When ordered GaP₀.₅As₀.₅ in P3m1, no. 156 ((10-10) biaxial strain, ε = -2%) is calculated with GFN1-xTB (tight binding), the lowest optical phonon at the zone centre (negative if imaginary) is 54.19 cm⁻¹.
We ran rSCAN on TaVNb2O10 in Cm (at 5 GPa) (remark: doubtful: the cells may differ in a second way, such as a distortion that only some of them made, so their differences needn't come from the stated change) and found that its mean electron effective mass is 0.98 m_e.
We ran PET-OMat-S (machine-learned potential) on RuAsSb in Pmn21 and found that its formation energy is -0.27 eV/atom.
We ran SevenNet-l3i5 (machine-learned potential) on BaCO3 in P63/mmc and found that its formation energy is -2.20 eV/atom. As measured, BaCO3 (witherite, Pnma) has a formation enthalpy of -1213 kJ/mol.
We ran mBJ on akimotoite (MgSiO3) in R-3 (-2% biaxial strain in the (0001) plane) (remark: doubtful) and found that its hole mass (harmonic mean over directions) is 3.810 m_e.
When SrCuSb in P6₃/mmc, no. 194 ((0001) biaxial strain, ε = +2%) is calculated with r²SCAN, the volume is 26.9 Å³/atom.
When Cd₃SSe₂ in Cc, no. 9 is calculated with PBE+D3(BJ) (remark: doubtful: it includes the strain energy of another functional's geometry), the energy relative to the Imm2 order is -0.425 meV/atom.
We ran PBEsol on ordered ZnS₀.₅Se₀.₅ in Cm, no. 8 ((100) biaxial strain, ε = -0.5%) and found that its hole mass (harmonic mean over directions) is 0.285 m_e, its energy relative to the unstrained cell is 0.470 meV/atom and its mean in-plane stress, positive in tension is -0.733 GPa.
When h-TiAl₂ (uniaxial strain ε = -1% along [010]) is calculated with PBE, the longest distance from Al to its first shell of neighbours is 2.890 Å and the mean transverse strain is 0.237 %.
When Sr₂MgB₂O₆ in C2/m, no. 12 ((010) biaxial strain, ε = +0.75%) is calculated with PBE, the energy relative to the unstrained cell is 0.584 meV/atom and the mean in-plane stress, positive in tension is 1.375 GPa.
When Ag₂Bi₃ in P-3m1, no. 164 is calculated with PBE, the volume is 28.1 Å³/atom.
When Ni₃Al₄ in C2/m, no. 12 (uniaxial strain ε = +0.5% along [010]) is calculated with SevenNet-l3i5 (machine-learned potential), the volume is 14.1 Å³/atom.